We ran PET-OMat-S (machine-learned potential) on USb₂ in P4/nmm, No. 129 (remark: not the ground state) and found that its total energy with respect to the Pnma structure is -33.48 meV per atom. When CSe₂ in Pna2₁, No. 33 is calculated with HSE (remark: doubtful: it includes the strain energy of another functional's geometry), the total energy with respect to the Pnma structure is 0.15 meV per atom. We ran MS-PBEl on HfNiGe in P6̄2m, No. 189 (remark: doubtful: it includes the strain energy of another functional's geometry) and found that its total energy with respect to the Pnma structure is 53.49 meV per atom. We ran LAK on SnCl₂ in P3̄m1, No. 164 (remark: doubtful: it includes the strain energy of another functional's geometry) and found that its total energy with respect to the Pnma structure is 98.65 meV per atom. When HgO in P6₃mc, No. 186 is calculated with rev-vdW-DF2 (remark: doubtful), the total energy with respect to the Pnma structure is 122.5 meV per atom. We ran revTPSS on cubic CaTiO₃ in Pm3̄m, No. 221 (remark: doubtful: it includes the strain energy of another functional's geometry) and found that its total energy with respect to the Pnma structure is 60.47 meV per atom. When OF₂ in Fm3̄m, No. 225 is calculated with LDA (remark: doubtful: it includes the strain energy of another functional's geometry), the total energy with respect to the Pnma structure is 1210 meV per atom. We ran RPA@PBEsol on FeAl in R-3m (remark: not the ground state; doubtful: it includes the strain energy of another functional's geometry) and found that its total energy with respect to the Pnma structure is 82.55 meV per atom.